Simulation summary

Calculations on the reaction S-H* + Si2Cl6 → S-Si(SiCl3)Cl2* + HCl (first ligand exchange; SiCl3 = trichlorosilyl) on Ge(100)-(2×1) with 0.5 ML SH and 0.5 ML H, one of each per dimer, every SH on the same side of the dimer row (A = 1.28 nm² per surface cell) with RPBE//r²SCAN+rVV10 (remark: r2SCAN+rVV10 missed its lab check on barriers) yield an Ea (relative to the adsorbed state) of 1.88 eV, an apparent barrier referenced to separated reactants of 2.15 eV, a reverse barrier from the adsorbed products of 0.54 eV and an overall energy barrier including desorption (largest rise from any state to a later one) of 2.15 eV.